Calculated properties

HSE06 + one-dimensional multiphonon theory run on baddeleyite (ZrO2), Pt dopant on a Zr site (Pt(Zr)), net spin 1 μB at charge -3 and 0 μB at charge -4, in a metastable form at charge -4 (remark: one charge is never the lowest (negative U); it has rearranged away from the named sites; the repulsion is overstated; such values missed their lab check badly, and real capture can be far faster) finished: direct MPE electron capture cross section at 300 K (initial charge -3) = 5.4e-22 cm², direct MPE electron capture cross section at 150 K (initial charge -3) = 1.4e-24 cm², direct MPE electron capture cross section at 450 K (initial charge -3) = 7.6e-21 cm², electron capture coefficient C_n at 300 K by direct multiphonon capture, initial charge state -3 = 3.6e-15 cm³/s, local Arrhenius activation energy of the electron-capture cross-section σ_n at about 300 K, trap charge -3 before capture = 0.19 eV
HSE06 + one-dimensional multiphonon theory run on diamond cubic Si (Fd-3m, cubic), substitutional Ga atom adjacent to the Ni interstitial (Ga(Si)–Ni(i)), net spin 1 μB at charge 0 and 0 μB at charge -1 (remark: other routes probably dominate; depends on where the coupling is taken; such values missed their lab check badly, and real capture can be far faster) finished: direct MPE electron capture cross section at 300 K (initial charge 0) = 1.4e-20 cm², direct MPE electron capture cross section at 150 K (initial charge 0) = 1.1e-22 cm², direct MPE electron capture cross section at 450 K (initial charge 0) = 1.9e-19 cm², electron capture coefficient C_n at 300 K by direct multiphonon capture, initial charge state 0 = 2.9e-13 cm³/s, local Arrhenius activation energy of the electron-capture cross-section σ_n at about 300 K, trap charge 0 before capture = 0.18 eV
r2SCAN+rVV10 run on bare C54-TiSi2(001), N atom (in C9H24N3Ti; bonded to 2 C and Ti, and to Ti of the surface) of reacted Ti(NEtMe)4 (split into C9H24N3Ti (on Si and Ti) and C3H8N (on Ti)), coverage 0.64 per nm² (remark: the thin slab distorts; the surface is metastable, as it has a lower form; other products may be lower) finished: shortest N-C bond distance = 1.47 Å, N-C bond length (max) = 1.48 Å, N–Ti bond length = 2.10 Å, length of the N-Ti bond to the substrate = 2.14 Å, height h above the top non-H atom of the adsorbate-free slab = 2.2 Å
PW6B95-D3(BJ)//ωB97X-D3(BJ) run on gas-phase ligand-exchange reaction Al(CH3)2Cl + SiH2I2 → Al(CH3)ClI + SiH2ICH3 (remark: not checked against measurements) finished: 298 K reaction enthalpy = -70.8 kJ mol⁻¹
r2SCAN+rVV10 run on Y/W co-substituted Pca2₁ ZrO2 (Y on 12.5% of cation sites, W on 6.25% of cation sites), stress-free, one quasi-random Zr26Y4W2O64 cell, uniform polarization reversal with oxygen crossing the cation planes, through Pbcm (remark: this method missed its lab check; real films switch at far lower fields) finished: E_c (intrinsic, max. path slope, forward) = 15.4 MV/cm, backward intrinsic coercive field (maximum-slope estimate from the switching path) = 16.2 MV/cm
RPBE//r2SCAN+rVV10 run on SnF4(001) facet, reaction Sn(NH2)* + 3 F* → Sn vacancy + SnF3(NH2)(g) at a top Sn atom (originally bonded to 6 F), 1.65 nm² cell (remark: not checked against measurements) finished: energy change on desorption of the etch product = 1.63 eV
ωB97M-V/C-PCM//B3LYP-D4 run on the aqueous cleavage of the Si-O bond of Si(OH)2F-OSiH3 (a cluster model of SiO2) by water, 1 further explicit water, in pure water, associative path (remark: this method missed its lab check) finished: largest free energy barrier at 25 °C measured from the reactants or any preceding minimum = 86.7 kJ mol⁻¹, per-bond log10 TST rate (rate in s⁻¹) in water alone at T = 25 °C = -2.4
HISS run on O vacancy with added 2 F near the interface of SiO2 on the polar faces of 4H-SiC, 0.7 Å into the amorphous SiO2 from interface 2, the C face, (000-1), of 4H-SiC against SiO2 (remark: one site in one model; its depth differs with its charge; not checked against measurements) finished: total binding energy with respect to 2 isolated F atoms (positive = stable), with the charge state held at -1 = 10.15 eV, binding energy (positive if bound) relative to 2 free F atoms (Fermi level at the CBM of 4H-SiC) = 10.12 eV
HSE06 ΔSCF on r2SCAN geometries run on underdense amorphous InGaZnO4 of density 5.53 g/cm³, metal with a share of the trapped electrons at an O vacancy (charge 0) (remark: not checked against measurements; a learned potential made the glass; some sites may ionize in a larger cell; some sites include a lasting rearrangement of the glass) finished: ΔE_B(Ga 2p) relative to the Ga average in the defect-free film (mean of 23 sites where the atom is Ga) = -0.54 eV, lowest shift in Ga 2p core-electron binding energy (ΔCEBE) among 23 gallium sites, measured from the gallium mean in the defect-free film = -1.35 eV, Ga 2p BE shift vs. the defect-free film's Ga mean (highest of 23 sites occupied by Ga) = 0.25 eV, dispersion (1 s.d.) of gallium 2p core-level shifts among the 23 such sites occupied by gallium = 0.35 eV, ΔE_B(In 3d) relative to the In average in the defect-free film (mean of 26 sites where the atom is In) = -0.36 eV, lowest shift in In 3d core-electron binding energy (ΔCEBE) among 26 indium sites, measured from the indium mean in the defect-free film = -1.56 eV
DFT (r2SCAN) run on In-Ga-Zn oxide (amorphous, 10:1:1 metal atomic ratio), H atom (of a hydroxyl; nearest O at 0.988 and 1.80 Å; its O has Zn at 2.14 Å (which has 4 O), In at 2.24 Å (6 O), In at 2.38 Å (6 O)) at interstitial H (charge -1; as a hydroxyl; nearest metals In at 2.6 Å, In at 2.6 Å, In at 2.8 Å, In at 2.9 Å and Zn at 2.9 Å) (remark: such values missed their lab check, which had only other elements; a learned potential made the glass; metals trap two of the electrons, and in HSE06 such forms are almost never as stable as charge +1; includes a lasting rearrangement of the glass) finished: ²H quadrupole coupling C_Q (eQV_zz/h) = 0.223 MHz, electric-field-gradient (EFG) asymmetry η = 0.05
harmonic transition-state theory on r2SCAN+rVV10//rev-vdW-DF2 run on the reaction RuO4* → RuO3* + O* on Ru(10-15) precovered with 14.8 H per nm², 1.35 nm² cell (remark: the same calculation in rev-vdW-DF2 missed its lab check on clean surfaces' barriers; the layer rearranges into a higher form than its reference, and a lower one may exist; the layer has a lower arrangement that the search missed; may be too fast, as any rise to the separated fragments isn't counted; further bonds break past the saddle) finished: log10(k_f/s⁻¹) at 200 °C = 8.2, log10(k_f/s⁻¹) at 300 °C = 9.0, log10(k_f/s⁻¹) at 400 °C = 9.5
DFT (r2SCAN) run on In-Ga-Zn oxide (amorphous, 2:1:3 metal atomic ratio), Zn atom (bonded to 4 O; 3.69 Å from the defect) at interstitial H (charge +1; as a hydroxyl; nearest metals In at 2.6 Å, Ga at 2.6 Å, In at 2.7 Å, In at 3.1 Å and In at 3.2 Å) (remark: such values missed their lab check; a learned potential made the glass; includes a lasting rearrangement of the glass) finished: electric quadrupole interaction constant C_Q(⁶⁷Zn) = 27.5 MHz, electric-field-gradient (EFG) asymmetry η = 0.43
a mean-field microkinetic model on r2SCAN+rVV10//rev-vdW-DF2 (worse than guessing on published processes) run on thermal atomic layer deposition of Mo on the (111) face of molybdenum from bis(η6-ethylbenzene)molybdenum(0) and then H2O, doses: 10 Pa for 2 s then 100 Pa for 10 s, with 5 s purges, PhEt: ethylbenzene (remark: this model missed its lab check; the precursor already loosens a ligand as it lands; the model has no sink for the precursor's carbon, so any that stays limits growth; saturation is unsure, as dense layers rebuild the surface; unlimited, CVD-like growth from an endless supply of gas, with solid MoC favoured) finished: net growth per cycle (GPC) of Mo at 300 °C = 40 atoms/nm²
rev-vdW-DF2 run on Hf(NH3)(N(CH3)2)4 on HfN(100) (Hf/N-terminated) (remark: this method missed its lab check) finished: formation energy (reference phases: Hf(s), CH4(g), NH3(g), H2(g)) = 2.27 eV
DFT (r2SCAN) run on diamond (Fd-3m) with As on 0.781% of the C sites (1.4×10²¹ cm⁻³), periodic array of neutral dopants, at the undoped r2SCAN lattice, no spin-orbit coupling (remark: not checked against measurements) finished: number of conduction-band electrons per donor = 1
DD-PBE0 on HSE06 geometries run on hexagonal La2O3 (P-3m1, trigonal), Si dopant on a La site (Si(La)), charge 0, spin 1/2, about Cs symmetry, nucleus: La with 7 O at 2.35 to 2.76 Å, 4.06 Å from the atom with the most spin, mean of 2 alike (remark: hardly checked against measurements for such a metal; this charge is never the stable one; probably depends on the cell's size; the orbital term is left out, and may be large; the isotropic part lacks core polarization) finished: isotropic part of the ¹³⁹La hyperfine tensor = 13.1 MHz, b(¹³⁹La) (A∥ = a_iso + 2b) = -0.23 MHz
DFT (r2SCAN) run on amorphous Ga-Zn oxide (Ga:Zn = 2:1), Zn atom (bonded to 4 O; 3.96 Å from the defect) at an O vacancy (charge 0; the missing O was bonded to 3 Ga; nearest metals Ga at 1.4 Å, Ga at 1.9 Å, Ga at 2.7 Å, Zn at 3.2 Å and Ga at 3.5 Å) (remark: such values missed their lab check; a learned potential made the glass; the sign means little, as η is near 1) finished: electric quadrupole interaction constant C_Q(⁶⁷Zn) = -16.9 MHz, electric-field-gradient (EFG) asymmetry η = 0.91
r2SCAN+rVV10 run on supported Mg_6 cluster on bare TaC(100), unreacted with the surface (remark: this method missed its lab check; a larger cell may hold a lower, longer shape) finished: relative energy of the upright or heaped isomer with respect to the flat-lying isomer = 1.38 eV
r2SCAN-D4/SMD//B3LYP-D4 run on the aqueous oxidation of the Si-H bond of Si(OH)3-H by peracetic acid with HF, 3 further explicit waters, etchant at 1 mol/L, its parts already together, multistep oxidation (remark: this method missed its lab check) finished: free energy of the pre-reaction complex with respect to the isolated reactants at 25 °C = 8.0 kJ mol⁻¹, ΔG_TS1 vs. isolated reactants (Si–O bond making plus 2 H transfers, T = 25 °C) = 53.4 kJ mol⁻¹, ΔG(INT) vs. separated reactants (adduct, 25 °C) = 47.0 kJ mol⁻¹, G_rel of TS2 (H–O formation, Si–H and O–O scission, 25 °C, zero at isolated reactants) = 47.5 kJ mol⁻¹, product-complex free energy at 25 °C, referenced to the free reactants = -455.7 kJ mol⁻¹
ωB97X-D3(BJ) run on gaseous NbPhCl4⁻, doublet, anion of: tetrachloro(phenyl)niobium finished: q_Hirshfeld(Nb) = 0.60 e, Hirshfeld charge on the C6H5 group = -0.36 e, minimum Hirshfeld charge on a single Cl atom = -0.35 e, most positive Cl net atomic charge by Hirshfeld partitioning = -0.27 e, integrated spin density on the Nb atom (Hirshfeld partitioning) = 0.80, stockholder spin population of the phenyl ligand = 0.06
r2SCAN+rVV10//rev-vdW-DF2 run on Al(CH3)3 adsorbate on the IrAl(110) slab with mixed Al–Ir termination and a pre-existing adlayer of 2.9 CH2CHCH2 units per nm², 1.02 nm² cell (remark: the same calculation in rev-vdW-DF2 missed its lab check on clean surfaces; a bond is so stretched that an adsorbate may be little more than its pieces; an adsorbed state may be short-lived; it may split as it lands) finished: E_ads (negative if bound) = -1.84 eV, change in adsorption energy relative to the clean surface (positive = weaker binding) = 0.23 eV
rev-vdW-DF2 run on cyclo[CCHCHCHCH] adsorbed on Al-terminated γ-TiAl(110) precovered with 15.3 Al per nm², 1.37 nm² cell (remark: this method missed its lab check on clean surfaces) finished: ΔE_f [CH4(g)/H2(g) reference] = 5.26 eV, change in adsorption energy relative to the clean surface (positive = weaker binding) = -0.55 eV
DFT (r2SCAN) run on amorphous In-Ga-Zn oxide (In:Ga:Zn = 2:3:1), O atom (bonded to 2 In and 1 Ga at 1.83 to 2.10 Å), defect-free, quenched sample 4 (remark: such values missed their lab check; a learned potential made the glass) finished: ¹⁷O C_Q = 5.65 MHz, electric-field-gradient (EFG) asymmetry η = 0.42
RPBE at r2SCAN's lattice run on zinc-blende InP (F-43m), C on P's site next to O on P's site, charge 0, Cs symmetry (remark: the structure may be metastable in r2SCAN) finished: average distance between the defect C and its 3 neighbouring In atoms in a supercell of 64 lattice sites sampled at a single k-point = 2.219 Å, average distance between the defect O and its 3 neighbouring In atoms in a supercell of 64 lattice sites sampled at a single k-point = 2.243 Å
rev-vdW-DF2 run on PF3 adsorbed on the NiSi (010) facet terminated by nickel and silicon (b axis shortest, c axis longest) (remark: this method missed its lab check) finished: E_ads (negative if bound) = -1.04 eV, formation energy referenced to gas-phase HF, PH3 and H2 = -2.44 eV
DFT (PBEsol) run on N diffusion along the Mo(110)/β-Si3N4(0001) coincidence interface, matched at 15:2 surface cells, rotated by 19.5°, Si3N4 strained by 3.6% and 1.5% (remark: the same calculation in r2SCAN missed its lab check; an idealized interface) finished: energy of the segregated solute minus that at its most stable site in bulk Mo = -1.94 eV
DFT (r2SCAN) run on P21/c HfO2 with N and H substituting for 3.12% and 3.12% of the anions respectively, stress-free, Hf32O60N2H2 cell (remark: not checked against measurements) finished: one third of the trace of the optical dielectric tensor = 4.65
DFT (PBEsol) run on β-Si3N4(0001) with 6.0 NH2 and 6.0 NH per nm², band of the antisymmetric C-H stretch of CH3 bonded to N (the lower in wavenumber of 2 such; 2 modes per cell) at the reacting site after the step N-H* + Mo(NtBu)2(NMe2)2 → N-Mo(NtBu)2(NMe2)* + HNMe2, 1.5 nm² cell (remark: such values missed their lab check in r2SCAN+rVV10; the product may have lower forms) finished: harmonic band position averaged over modes with intensities as weights = 2915 cm-1
RPBE//r2SCAN+rVV10 run on α-cristobalite SiO2(101) with 4.9 F atoms per nm², ligand transfer F* + Si(CH3)3(OCH3) → OCH3* + SiF(CH3)3, which hands OCH3 to a top Si atom (originally bonded to 3 O and 1 F), 1.63 nm² cell (remark: not checked against measurements) finished: binding energy of the reactant on the surface before reaction (negative if bound) = 0.32 eV, reaction energy at infinite separation of both reactants and products = -0.19 eV, reaction energy to the adsorbed products, referenced to the separated reactants, excluding desorption = 0.03 eV, desorption energy (E_des) of the gas-phase product = -0.22 eV
LAK + defect scattering theory run on Al3Li (Pm-3m, cubic), N interstitial adjacent to a Li vacancy defect (N(i)–Vac(Li)) (remark: not checked against measurements) finished: dilute-limit defect resistivity per at.% = 10.1 μΩ cm per at.%
LAK on r2SCAN geometries run on Hf_Sn-doped Zn2SnO4 (P4122) at 25% site fraction, 3.1×10²¹ Hf/cm³, periodic array of neutral dopants, at the undoped r2SCAN lattice, no spin-orbit coupling (remark: not checked against measurements) finished: CB group velocity divided by that of the pristine host, corrected for supercell folding and taken at the level one electron per impurity atom would reach = 1.02, spectral weight of the unfolded conduction band at the hypothetical E_F for n = N_dopant = 91 %, Hf character of the CB (at E_F for 1 e⁻ per dopant) = 1.7 %, conduction-band character from the original atom on the dopant site before substitution, at the one-electron-per-dopant Fermi level = 5.7 %
r2SCAN+rVV10 run on MnCl2(10-14) facet, top Mn atom (originally bonded to 5 Cl) carrying 2 NMe2 (the surface has 2 Cl fewer), 1.58 nm² cell finished: Bader charge of the Mn atom = 1.39 e, sum of the Bader charges of the ligands = -1.21 e, outward shift of the Mn atom = 0.31 Å, shortest manganese–surface bond length = 2.51 Å, number of bonds still linking the Mn atom to the surface = 3